{"formula": "PdCo₁₉B₈P₄", "sg": "C2/m", "xc": "HSE06", "density of states within about 0.4 eV of the Fermi level [states/eV per atom]": 0.180, "spin polarisation near the Fermi level [%]": 5.32, "largest spin moment on one atom [μB]": 1.687}
{"formula": "V2Rh2In", "sg": "I4/mmm", "xc": "HISS", "remark": "doubtful: the average over energy may be far from the value at the Fermi level itself, and can even change the other way", "density of states within about 0.4 eV of the Fermi level [states/eV per atom]": 0.430}